DFT results

gas-phase dissociative ionization e⁻ + Ni(C2Me2)(CO)2 → Ni(CO)2 + MeC≡CMe⁺ + 2 e⁻, C2Me2: 2-butyne
functional: ωB97M-V//ωB97X-D3(BJ)
remark: not checked against measurements
thermochemical threshold energy at 0 K: 10.71 eV

gas-phase dissociative ionization e⁻ + InEt2Cl → InEt2 + Cl⁺ + 2 e⁻
functional: PBE0-D3(BJ)//ωB97X-D3(BJ)
remark: not checked against measurements
thermochemical threshold energy at 0 K: 17.27 eV

gas-phase dissociative ionization e⁻ + PCl2(NHMe) → PCl(NHMe)⁺ + Cl + 2 e⁻
functional: PBE0-D3(BJ)//ωB97X-D3(BJ)
remark: not checked against measurements
thermochemical threshold energy at 0 K: 10.44 eV

gas-phase electron-impact dissociative ionization e + RuOBr → RuBr⁺ + O + 2e
functional: r2SCAN-D4//ωB97X-D3(BJ)
remark: not checked against measurements; a ground state's spin is unsure
thermochemical threshold energy at 0 K: 13.10 eV

gas-phase dissociative ionization e⁻ + ZnMe(vinyl) → ZnMe + C2H3⁺ + 2 e⁻
functional: B2GP-PLYP-D3(BJ)//ωB97X-D3(BJ)
remark: not checked against measurements
thermochemical threshold energy at 0 K: 12.04 eV

gas-phase dissociative ionization e⁻ + iPr-fmd → (CH3)2CHNCH⁺ + NiPr + 2 e⁻, parent molecule: the neutral radical of the N,N'-diisopropylformamidinato ligand
functional: CCSD(T)//ωB97X-D3(BJ)
remark: not checked against measurements
thermochemical threshold energy at 0 K: 9.63 eV

the gas-phase dissociative electron attachment e⁻ + Hf(NMe2)3 → Hf(NMe2)2⁻ + NMe2
functional: B2GP-PLYP-D3(BJ)//ωB97X-D3(BJ)
remark: not checked against measurements
thermochemical threshold energy at 0 K: 3.85 eV

the gas-phase dissociative electron attachment e⁻ + SnF3I → SnF3⁻ + I
functional: PBE0-D3(BJ)//ωB97X-D3(BJ)
remark: not checked against measurements
thermochemical threshold energy at 0 K: -1.56 eV

polar dissociation of an isolated LaCl₂Br molecule to LaCl₂⁺ and Br⁻ by electron impact
functional: CCSD(T)//ωB97X-D3(BJ)
remark: not checked against measurements
thermochemical threshold energy at 0 K: 7.32 eV

gas-phase DEA reaction IrCl₃ + e⁻ → IrCl₂ + Cl⁻
functional: PBE0-D3(BJ)//ωB97X-D3(BJ)
remark: not checked against measurements
thermochemical threshold energy at 0 K: -0.95 eV

gas-phase dissociative electron attachment e⁻ + Hf(NMe2)3(NEtMe) → Hf(NMe2)2(NEtMe)⁻ + NMe2
functional: ωB97M-V//ωB97X-D3(BJ)
remark: not checked against measurements
thermochemical threshold energy at 0 K: 4.07 eV

gas-phase dissociative electron attachment e⁻ + P(tBu)Cl2 → PCl2⁻ + tBu
functional: r2SCAN-D4//ωB97X-D3(BJ)
remark: not checked against measurements
thermochemical threshold energy at 0 K: 0.97 eV

gas-phase dissociative ionization e⁻ + IrMeF → IrF⁺ + CH3 + 2 e⁻
functional: CCSD(T)//ωB97X-D3(BJ)
remark: not checked against measurements; a ground state's spin is unsure
thermochemical threshold energy at 0 K: 12.28 eV

gas-phase dissociative ionization e⁻ + ZrCl3(NHtBu) → ZrCl2(NHtBu) + Cl⁺ + 2 e⁻
functional: B2GP-PLYP-D3(BJ)//ωB97X-D3(BJ)
remark: not checked against measurements
thermochemical threshold energy at 0 K: 17.97 eV

the gas-phase dissociative ionization e⁻ + HfCl4(PMe3) → HfCl4 + PMe3⁺ + 2 e⁻
functional: PBE0-D3(BJ)//ωB97X-D3(BJ)
remark: not checked against measurements
thermochemical threshold energy at 0 K: 8.71 eV

the gas-phase dissociative ionization e⁻ + Ir(PF3)3 → Ir(PF3)2⁺ + PF3 + 2 e⁻
functional: PBE0-D3(BJ)//ωB97X-D3(BJ)
remark: not checked against measurements
thermochemical threshold energy at 0 K: 9.55 eV

gas-phase DI process e⁻ + WF₅(NH₂) → 2e⁻ + WF₅⁺ + NH₂
functional: ωB97M-V//ωB97X-D3(BJ)
remark: not checked against measurements
thermochemical threshold energy at 0 K: 12.41 eV

gas-phase dissociative electron attachment e⁻ + CH2(SiMe3)2 → (CH3)3SiCH2Si(CH2)(CH3)2 + H⁻, parent molecule: bis(trimethylsilyl)methane
functional: ωB97M-V//ωB97X-D3(BJ)
remark: not checked against measurements
thermochemical threshold energy at 0 K: 3.54 eV

the gas-phase dissociative electron attachment e⁻ + SiFBrI → SiFBr + I⁻
functional: CCSD(T)//ωB97X-D3(BJ)
remark: not checked against measurements
thermochemical threshold energy at 0 K: -1.71 eV

gas-phase dissociative ionization e⁻ + Sn(vinyl)3 → Sn(vinyl)2 + C2H3⁺ + 2 e⁻
functional: B2GP-PLYP-D3(BJ)//ωB97X-D3(BJ)
remark: not checked against measurements
thermochemical threshold energy at 0 K: 10.38 eV

gas-phase dissociative electron attachment e⁻ + AlCl(NEtMe) → AlCl⁻ + NEtMe
functional: ωB97M-V//ωB97X-D3(BJ)
remark: not checked against measurements
thermochemical threshold energy at 0 K: 1.65 eV

the gas-phase dissociative electron attachment e⁻ + Ti(NCO)4 → Ti(NCO)3⁻ + NCO
functional: B2GP-PLYP-D3(BJ)//ωB97X-D3(BJ)
remark: not checked against measurements
thermochemical threshold energy at 0 K: 2.29 eV

gas-phase dissociative ionization e⁻ + CuCp2 → CuCp⁺ + Cp + 2 e⁻
functional: B2GP-PLYP-D3(BJ)//ωB97X-D3(BJ)
remark: not checked against measurements
thermochemical threshold energy at 0 K: 9.05 eV

electron ionization of gaseous CF₃OCHF₂ with neutral loss of CF₃O to leave CHF₂⁺ and 2 free electrons, parent molecule: difluoromethyl trifluoromethyl ether
functional: r2SCAN-D4//ωB97X-D3(BJ)
thermochemical threshold energy at 0 K: 13.00 eV